According to PBEsol, H4CuO2Cl2 (C2/m) (remark: not the ground state; doubtful) has a magnetization M of 0.11 μ_B/atom.
According to GFN1-xTB (tight binding), monoclinic ordered CoNiGe0.5Si1.5 (No. 6) ((100) plane strained biaxially by -4.5%, remaining dimensions unchanged) has an elastic strain energy of 43.04 meV atom⁻¹ and an average of the two in-plane principal stresses (tension taken as positive) of -13.37 GPa.
According to rev-vdW-DF2, trigonal Pb5Ge11 (No. 156) (remark: doubtful: the k-mesh, or the interpolation on it, may be too coarse) has a density of states within about 0.4 eV of the Fermi energy of 0.242 states/eV per atom.
As measured, TiN (Fm-3m) has a shear modulus of 173 GPa (Brillouin scattering), a Young's modulus of 350 GPa, a C11 of 625 GPa (cubic) and a C12 of 165 GPa (cubic). At the PBEsol level, rock-salt TiN shows a density of states within about 0.2 eV of the Fermi energy of 0.401 states/eV per atom, an average Fermi velocity of 7.364 10⁵ m/s, a polycrystalline shear modulus in the Voigt-Reuss-Hill approximation of 201.6 GPa, an E_Hill of 494.7 GPa, an elastic stiffness constant C11 of 643.5 GPa and an elastic stiffness constant C12 of 131.1 GPa.
At the GW (G₀W₀@LDA) level, trigonal In2AlP2As (No. 156) (under 6 GPa) shows a computed energy gap of 1.12 eV.
According to PBE, monoclinic ZrTaMoSi6 (No. 3) has a density of states within about 0.2 eV of the Fermi energy of 0.309 states/eV per atom.
At the PBE level, orthorhombic In2NP (No. 26) shows a polycrystalline shear modulus in the Voigt-Reuss-Hill approximation of 36.88 GPa, an E_Hill of 96.23 GPa, a Poisson's ratio (Voigt–Reuss–Hill average) of 0.305, a H_V (empirical estimate) of 5.569 GPa, a polycrystalline longitudinal elastic wave velocity v_l of 4.889 km s⁻¹ and a polycrystalline shear wave velocity of 2.591 km s⁻¹.
At the PBE level, orthorhombic HfGeO4 (No. 65) (uniaxial strain ε = +1.5% along [010]) shows an a of 6.572 Å, a lattice constant b of 6.800 Å, a c-axis length of 3.064 Å, a theoretical density of 7.641 g/cm3, an average nearest-neighbour interatomic distance of 1.963 Å and a minimum distance from Ge to its nearest neighbors of 1.920 Å.